DFT results

DFT-PBEsol run on Rh2Cu2Zn3 (R-3m) finished: density of states within about 0.2 eV of the Fermi level = 0.440 states/eV per atom
HISS run on MoRuNi, slab cut parallel to the (010) plane, slab thickness of about 8 Å, indexed in the ordered cell, Ni atoms nearest the surface replaced with Cu finished: density of states within about 0.2 eV of the Fermi level = 0.439 states/eV per atom
DFT-PBEsol run on NiAs-type niobium monosulfide (P6₃/mmc) finished: density of states within about 0.2 eV of the Fermi level = 0.652 states/eV per atom, mean Fermi velocity = 5.442 10⁵ m/s
DFT-r2SCAN run on W₅Mo (C2/m), (100) face, 9.5 Å thick film finished: density of states within about 0.2 eV of the Fermi level = 0.853 states/eV per atom
DFT-PBEsol run on SrMgAgSn₂ (I4̄m2) finished: density of states within about 0.2 eV of the Fermi level = 0.222 states/eV per atom, shear modulus (Hill average) = 25.00 GPa, Young's modulus (Hill average) = 64.30 GPa, elastic constant C11 = 81.55 GPa, elastic constant C12 = 29.26 GPa, elastic constant C13 = 33.72 GPa
DFT-HSE06 run on Sr3Au2Sn (P4/mmm), (101) surface, 10.8 Å film finished: density of states within about 0.2 eV of the Fermi level = 0.412 states/eV per atom
r2SCAN+rVV10 run on NiAg₂Cu₄ (R3m), (112̄0) face, 4.0 Å thick film (remark: doubtful) finished: density of states within about 0.2 eV of the Fermi level = 0.365 states/eV per atom, spin polarisation near the Fermi level = -31.03 %
LDA (VWN) run on ordered Zr₀.₂₅Ti₀.₇₅Te₂ (R3̄m), 2D sheet, 3-layer (remark: doubtful) finished: density of states within about 0.2 eV of the Fermi level = 0.388 states/eV per atom
DFT-PBEsol run on Rh₃Ga (Pm3̄m) finished: density of states within about 0.2 eV of the Fermi level = 1.136 states/eV per atom, mean Fermi velocity = 2.972 10⁵ m/s, shear modulus (Hill average) = 61.23 GPa, Young's modulus (Hill average) = 169.6 GPa, elastic constant C11 = 276.4 GPa, elastic constant C12 = 231.0 GPa
DFT-r2SCAN run on Hf₄VC₅, slab cut parallel to the (001) plane, slab thickness ca. 11 Å, Miller indices {100} in the underlying cubic lattice, Si substitution at the outermost C positions (remark: doubtful) finished: density of states within about 0.2 eV of the Fermi level = 0.459 states/eV per atom
WC run on Ba₂CaTaO₆ (C2/m), (010) face, 5.9 Å thick film finished: density of states within about 0.2 eV of the Fermi level = 0.922 states/eV per atom
DFT-HSE06 run on ScIrGa₂ (P2₁/m), (001) face, 4.8 Å thick film finished: density of states within about 0.2 eV of the Fermi level = 0.527 states/eV per atom
DFT-r2SCAN run on TaPd (P4/mmm), (110) face, 11.8 Å thick film finished: density of states within about 0.2 eV of the Fermi level = 0.863 states/eV per atom
DFT-PBEsol run on Ti₂WRh (P4/mmm), (110) face, 4.4 Å thick film finished: density of states within about 0.2 eV of the Fermi level = 1.490 states/eV per atom
DFT-HSE06 run on ruthenium monoboride (Immm), (100) face, 4.3 Å thick film finished: density of states within about 0.2 eV of the Fermi level = 0.260 states/eV per atom
HSEsol run on Sc₃Zn₂Ga (P4/mmm), (110) face, 9.3 Å thick film finished: density of states within about 0.2 eV of the Fermi level = 0.802 states/eV per atom